crystal, case, theory, remark, result
glassy ZrSiO₄, "one Ar atom, at one cell's bottleneck, in a ring of 5 Zr, 4 Si and 9 O atoms, centred 1.83 Å from the nearest atom of the undisturbed glass, closest contact Ar to O 2.57 Å, at the transition state", r2SCAN+rVV10, a learned potential made the glass; bonds of the glass change, Bader topological charge of Ar -0.01 e; maximum displacement d_max of any glass atom 1.34 Å; E_strain (glass) 1.00 eV
In-Zn-O in the amorphous phase (In:Zn at. ratio 1:3), "O atom (bonded to 2 In and 2 Zn; 3.39 Å from the defect) at an O vacancy with one H 3.5 Å away (charge -1; as H on metal; the missing O was bonded to 1 In and 3 Zn; the metals nearest to the vacant site are Zn at 1.5 Å, Zn at 2.0 Å, Zn at 2.1 Å, In at 2.1 Å and In at 3.5 Å)", r²SCAN, "such values missed their lab check; a learned potential made the glass; it may ionize in a larger cell; metals trap two of the electrons, and in HSE06 such forms are almost never as stable as charge +1", electric quadrupole coupling constant C_Q of the O-17 nucleus -2.22 MHz; η (EFG) 0.82
hydroxylated w-ZnO(0001) with a bridging OH coverage of 5.6 nm⁻², "Si atom (bonded to 3 H and Si) of intact adsorbed Si2H6, adsorbate coverage of 0.92 per nm²", r2SCAN ΔSCF on r2SCAN+rVV10 geometries, "its lab check passed, but had no case like this; the slab has an unscreened polarization field; the slab's own field lowers the top's lines by roughly 0.2 eV against the substrate's; at best metastable, as a reacted form is lower; a bond of the surface opens", "Si 2p3/2 binding energy (referenced to the vacuum level of the adsorbate-free surface, calibrated to one measured line) 103.24 eV"
aqueous cleavage of the Si-O bond of Si(OH)3-OC(O)CH3 (a cluster model of deposited SiO2) by water (helped by H3PO4), "3 extra explicit H2O, [etchant] = 1 M, associative pathway", PBE0-D3(BJ)/SMD//B3LYP-D4, "this method missed its lab check; no saddle was found, so a constrained structure stands in for it; in ωB97M-V/SMD it lies below a neighboring minimum, so is no barrier from that side", "G_rel of the 1st TS (forming Si–O bond, 25 °C, zero at separated reactants) 33.8 kJ mol⁻¹"
2H-MoS₂ (P63/mmc) doped on the S site to I/(I + S) = 6.25% (2.3×10²¹ cm⁻³), "neutral dopants periodically arranged in the layered bulk, cell fixed to the undoped r2SCAN+rVV10 one, spin-orbit interaction omitted", r2SCAN on r2SCAN+rVV10 geometries, not checked against measurements; its carriers are neither clearly free nor bound, "root-mean-square matrix element for electron scattering by dopants, multiplied by the cell volume, at wavevector transfer 1.14 Å⁻¹ and 0.02 eV from the band edge 44 eV Å³"
pristine Ta(110) surface, "reaction F* + SiF3* → SiF4 (ligand's removal by a reducing agent's fragment; following SiF4 → SiF3* + F*; the grafted Si is bonded to three Ta of the surface), 1.23 nm² supercell", RPBE//r2SCAN+rVV10, not checked against measurements; its electronic state is in doubt; other bonds change too, backward barrier from the adsorbed products 0.82 eV
silicon, "(Au_Si + Ge_Si) complex, total spin moment of 2 μB in the +1 charge state and 3 μB in the 0 charge state", DD-r2SCAN + one-dimensional multiphonon theory with HSE06 coupling, "the spin is unsure; the carrier changes its orbital on the way; from an extrapolated curve; such values missed their lab check badly, and real capture can be far faster", σp(T = 300 K) for direct multiphonon capture of a hole at a defect of charge 0 5.6e-15 cm²
Ga-Zn-O in the amorphous phase (Ga:Zn at. ratio 1:2), "O atom (neighbours Ga at 1.85 Å (which has 4 O), Ga at 1.91 Å (3 O), Zn at 1.94 Å (4 O); 3.21 Å from the defect) at an O vacancy (charge 0; the missing O was bonded to 3 Ga; nearest metals Ga at 1.4 Å, Ga at 1.7 Å, Ga at 2.4 Å, Zn at 3.4 Å and Zn at 3.7 Å), broadening width 1 eV, energies corrected to reproduce the experimental peak in ZnO", LAK with a full core hole on r2SCAN geometries, such values missed their lab check; a learned potential made the glass; includes a lasting rearrangement of the glass, oxygen K-edge photoabsorption onset (defined by σ reaching 0.25 Mb) 532.48 eV; O K-edge absorption centroid position in the 528–548 eV window 538.49 eV; O K-edge XANES peak energy (peak 1 of 2) 534.0 eV; energy of the 2nd of 2 maxima in the oxygen K-edge X-ray absorption spectrum 536.3 eV